Computed values

crystal	case	theory	remark	NQCC C_Q for ¹⁷O [MHz]	quadrupole asymmetry parameter η
amorphous InGaZnO4 of low density (5.53 g/cm³)	O atom (of a hydroxyl; neighbours Ga at 1.93 Å (which has 4 O), Zn at 2.03 Å (5 O); H at 0.968 Å; 0.97 Å from the defect) at interstitial H (charge -1; as a hydroxyl; nearest metals Ga at 2.4 Å, Zn at 2.5 Å, In at 3.1 Å, Ga at 3.4 Å and Zn at 3.6 Å)	LAK on r²SCAN geometries	such values missed their lab check; a learned potential made the glass; metals trap two of the electrons, and in HSE06 such forms are almost never as stable as charge +1; includes a lasting rearrangement of the glass	-6.97	0.50